scalar-relativistic LDA run on isolated system of one neutral helium atom and one neutral strontium atom, lowest state found, referenced to the free atoms (remark: not checked against measurements) finished: interaction energy (0.7 Å apart) = 77.57 eV, interaction energy (0.8 Å apart) = 51.00 eV, interaction energy (0.9 Å apart) = 34.81 eV, interaction energy (1 Å apart) = 24.24 eV, interaction energy (1.1 Å apart) = 16.99 eV, interaction energy (1.2 Å apart) = 11.90 eV
r²SCAN run on non-crystalline InGaZnO₄, O atom (bonded to 1 In, 1 Ga and 1 Zn; 2.67 Å from the defect) at an O vacancy holding one H (charge +1; as H on metal; the missing O was bonded to 3 In and 1 Zn; nearest metals In at 2.1 Å, In at 2.3 Å, In at 2.4 Å, Zn at 2.4 Å and Zn at 3.0 Å) (remark: not checked against measurements; a learned potential made the glass; without the cell's charged background, about 0.2 eV higher per unit of positive charge; with the core hole its sign may differ) finished: initial-state O 1s binding-energy shift (relative to its element's mean in the defect-free film) = 0.42 eV, initial-state O 1s binding-energy shift (relative to the same atom without the defect) = 0.37 eV
rev-vdW-DF2 run on reaction Al(N(CH3)2)(acac)* → Al(acac)* + N(CH3)2* on Al-terminated θ-CuAl2(001), acac: acetylacetonate finished: Al-N distance in the transition state (breaking bond) = 3.13 Å, magnitude of the transition state's imaginary frequency (rigid slab) = 76 cm-1, net Bader charge on the adsorbate in the transition state = -2.05 e, zero-point correction to the forward barrier = -0.06 eV
transition-state theory on HSE06-D3(BJ)//r2SCAN+rVV10 run on amorphous Si3N4 with 4.3 NH2 and 4.3 NH per nm², reaction [C5H9O2]* + MoO2Cl2 → Cl* + [C5H9O2]MoO2Cl at a full inhibitor layer of pivalic acid (bound by tBuCOOH + NH2* → C5H9O2* + NH3; 3.4 per nm²), 1.16 nm² cell, gas at 10 Pa (remark: not checked against measurements; a higher saddle may lie on the way; an unconfirmed saddle; its edge-sharing tetrahedra may be unusually reactive; one patch of a glass that a learned potential made; the slab has a lower form; with estimated vibrations) finished: Arrhenius activation energy of the reaction from the adsorbed state (400 °C) = 2.35 eV, log10 of the rate constant of the reaction from the adsorbed state in s⁻¹ (400 °C) = -5.2, log10 of the reaction probability per collision (400 °C) = -19.7
ωB97M-V/SMD//B3LYP-D4 run on aqueous reaction of NH₃ with B(OH)₂-OSi(OH)₃ (a model cluster for borosilicate glass) that breaks the B–O bond, 3 extra explicit H2O, [etchant] = 1 M, associative pathway (remark: this method missed its lab check) finished: electronic energy of the product complex relative to the separated reactants = -64.8 kJ/mol
r2SCAN ΔSCF on HSE06 geometries run on polar-face SiO₂/4H-SiC interface model 4, C atom (bonded to 4 Si at 1.83 to 1.91 Å; 2.7 Å from the defect's centre; 1.4 Å into the 4H-SiC from the interface at the Si face (0001) of 4H-SiC) at a C dangling bond (backed by three Si, a C adatom on the hollow site) (charge -1; 0.4 Å into the amorphous SiO2 from the interface at the Si face (0001) of 4H-SiC) in a stack (remark: atoms' shifts narrowly missed their lab check; one small model of the interface) finished: core-level C 1s binding-energy shift (relative to the same atom without the defect) = -0.71 eV
B2GP-PLYP-D3(BJ)//ωB97X-D3(BJ) run on HBr → Br + H (gas phase) (remark: not checked against measurements) finished: bond dissociation energy at 0 K = 3.56 eV
r²SCAN run on polar orthorhombic ZrO₂ whose cation sites are 3.12% La and 3.12% Ga, with 1.56% of the O sites vacant to compensate, 0 GPa, one Zr₃₀LaGaO₆₃ quasirandom supercell, lowest of the unconstrained ferroelectric switching paths found, 32 formula units (remark: not checked against measurements) finished: switching barrier = 18.3 meV per formula unit
rev-vdW-DF2 run on surface reaction SiHCl₂* → SiHCl* + Cl* on the Si-terminated IrSi(011) surface (axes b < a < c) (remark: this method missed its lab check) finished: activation barrier from the adsorbed reactant = 0.09 eV
RPBE//r2SCAN+rVV10 run on otherwise H-covered Si(110), reaction SiH2Cl2(g) → SiH2Cl* + Cl* (dissociative adsorption) at two top atoms that surface each other across a trough (bare Si and bare Si), 1.25 nm² cell (remark: r2SCAN+rVV10 missed its lab check on barriers; a lower path may exist) finished: activation barrier (from the adsorbed state) = 0.44 eV, transition-state energy (relative to the separated reactants) = 0.60 eV, reverse barrier = 2.13 eV, overall barrier (largest rise from any state to a later one) = 0.60 eV
PW6B95-D3(BJ)//ωB97X-D3(BJ) run on the gas-phase protolysis Si(CH3)3(N(CH3)2) + N2H4 → Si(CH3)2(N(CH3)2)(NHNH2) + CH4 finished: reaction enthalpy at 298 K = -72.9 kJ/mol
r²SCAN run on LiMgAuSn (space group F4̄3m), r2SCAN-relaxed structure (remark: the lattice has imaginary phonons at 295 K in one or more functionals) finished: mean Fermi velocity = 9.74 ×10⁵ m/s
rev-vdW-DF2 run on the reaction Co(CH3NC(CH3)NCH2)* → Co* + CH3NC(CH3)NCH2* on Co/Si-terminated CoSi(100) (remark: this method missed its lab check) finished: activation barrier from the adsorbed reactant = 0.75 eV
CCSD(T)//ωB97X-D3(BJ) run on the gas-phase dissociative ionization e⁻ + AlMeCl → AlMe⁺ + Cl + 2 e⁻ (remark: not checked against measurements) finished: thermochemical threshold energy at 0 K = 11.40 eV
rev-vdW-DF2//r2SCAN+rVV10 run on clean ruthenium (0001) surface, bis(ethylcyclopentadienyl)ruthenium adsorbed on a full inhibitor layer of butylamine (bound by BuNH2 → C4H10N* + ½ H2; 2.5 per nm²), surface cell area 1.57 nm² (remark: not checked against measurements) finished: molecular adsorption energy (negative if bound) = -0.76 eV
r2SCAN+rVV10 run on tetragonal (P42/nmc) Hf0.5Zr0.5O2 with Si on 6.25% of the cation sites, clamped to the polar phase's (001) plane at -2% biaxial strain, in its own lowest orientation, one quasi-random Hf15Zr15Si2O64 cell (remark: the tetragonal cell is distorted, and is tetragonal only on average) finished: effective coordination number of Si = 4.0, mean bond length of Si = 1.665 Å, effective coordination number of Hf = 6.3, mean bond length of Hf = 2.113 Å, effective coordination number of Zr = 6.6, mean bond length of Zr = 2.141 Å
B2GP-PLYP-D3(BJ)//ωB97X-D3(BJ) run on gas-phase ion-pair formation e⁻ + W(NtBu)2(NMe2) → W(NtBu)2⁺ + NMe2⁻ + e⁻ (remark: not checked against measurements; spin-contaminated) finished: thermochemical threshold energy at 0 K = 10.12 eV
rev-vdW-DF2//r2SCAN+rVV10 run on F2 adsorbed on chlorinated monoclinic HfO2(-111), with 2.3 terminal Cl and 6.9 bridging Cl per nm², coverage 0.76 per nm², intact (remark: not checked against measurements; at best metastable, as a reacted form is lower in r2SCAN+rVV10) finished: adsorption energy (negative if bound) = -0.37 eV
harmonic transition-state theory on optB88-vdW//rev-vdW-DF2 run on reaction MoH2Cp2* → MoHCp2* + H* on Mo(110) precovered with 4.6 H per nm², supercell area of 1.75 nm² (remark: the same calculation in rev-vdW-DF2 missed its lab check on clean surfaces' barriers; may be too fast, as any rise to the separated fragments isn't counted) finished: log10 of the forward rate constant in s⁻¹ (200 °C) = 10.5, log10 of the forward rate constant in s⁻¹ (300 °C) = 11.0, log10 of the forward rate constant in s⁻¹ (400 °C) = 11.4, log10 of the reaction probability per collision from the gas (300 °C, if the layer doesn't block it) = 0.0
RPBE//rev-vdW-DF2 run on the reaction cyclo[C(CH2)CHCHCHCH]* → cyclo[C(CH)CHCHCHCH]* + H* on Rh(211) (remark: not checked against measurements) finished: reaction energy (each species adsorbed separately) = 0.47 eV
PBE0-D3(BJ)//ωB97X-D3(BJ) run on gaseous MoCl2Br3, name: tribromodichloromolybdenum (remark: not checked against measurements) finished: vertical ionization energy = 8.97 eV, vertical electron affinity = 3.52 eV, adiabatic electron affinity = 4.15 eV, anion vertical detachment energy = 4.19 eV
RPBE on r2SCAN+rVV10 geometries run on tetragonal BaTiO₃(001) film (space group P4mm) between two short-circuited SrO-terminated SrIrO₃(001) electrodes, 17 cation layers, TiO₂-terminated, cubic perovskite SrIrO₃ strained to match the film, abrupt interfaces, single domain (remark: the same calculation in HSE06 missed its lab check; a band edge may be pinned at the Fermi level) finished: electron barrier (interface that the polarization points away from) = 0.84 eV, electron barrier (interface that the polarization points toward) = 0.26 eV, hole barrier (interface that the polarization points away from) = 1.05 eV, hole barrier (interface that the polarization points toward) = 1.64 eV
B2GP-PLYP-D3(BJ)//ωB97X-D3(BJ) run on gas-phase ion-pair formation e⁻ + SiH(NsBu2) → SiH⁻ + NsBu2⁺ (rearranged) + e⁻ (remark: not checked against measurements) finished: thermochemical threshold energy at 0 K = 7.33 eV
ωB97M-V//ωB97X-D3(BJ) run on gas-phase dissociative ionization e⁻ + SiH2Et → SiH2 + C2H5⁺ + 2 e⁻ (remark: not checked against measurements) finished: thermochemical threshold energy at 0 K = 10.47 eV